Calculated properties

amorphous indium-gallium oxide (2:1 In:Ga), nearest metal to an H on metal at an O vacancy holding one H (charge +1) by DFT (r2SCAN) (remark: such values missed their lab check, which had only other elements; a learned potential made the glass; some sites include a lasting rearrangement of the glass) => size of the quadrupole coupling C_Q of ¹¹⁵In (mean over 4 sites where that is In) 213 MHz, size of the quadrupole coupling C_Q of ¹¹⁵In (lowest of 4 sites where that is In) 111 MHz, size of the quadrupole coupling C_Q of ¹¹⁵In (highest of 4 sites where that is In) 291 MHz, scatter (1σ) of the size of the quadrupole coupling C_Q of ¹¹⁵In (over 4 sites where that is In) 78 MHz
InGaZnO4 (P2/m), Tc on Ga's site, Ga and Zn ordered in rows, charge +2, spin 1, about Cs symmetry, nucleus: O with 1 Tc at 1.94 Å and 3 In at 2.25 to 2.31 Å, 1.94 Å from the atom with the most spin by hybrid DFT (HSE06) => isotropic ¹⁷O hyperfine coupling a -2.25 MHz, axial ¹⁷O hyperfine coupling b (A∥ = a + 2b) 4.56 MHz, quadrupole coupling eQVzz/h of ¹⁷O -2.60 MHz, field-gradient asymmetry η 0.06, net spin on the atom (in its Voronoi cell) 0.106 electrons, net s spin on the atom (in its PAW sphere) 0.001 electrons